With HSE06, we obtain for interstitial H near the interface of Al2O3 on In-terminated InAs(001) (4.5 Å into the amorphous Al2O3 from interface 2, the lower cation-terminated (001) face of InAs against Al2O3, bonded to 1 O at charge +1, bonded to 2 Al at charge -1) (remark: one site in one model; shallow levels aren't counted; includes a wider rearrangement of the stack) a charge state stable throughout the band gap of InAs of 1 e.